Calculated properties

At the r2SCAN level, amorphous As40Se43Te17 (remark: a learned potential made the glass) shows a static dielectric constant ε_0 of 13.7.